{"compound": "trigonal Se", "system": "-3.6% (0001) biaxial strain, out-of-plane dimension fixed", "method": "r²SCAN+rVV10", "strain-induced change in total energy [meV atom⁻¹]": 8.030, "avg. in-plane stress (+ = tension) [GPa]": -1.495}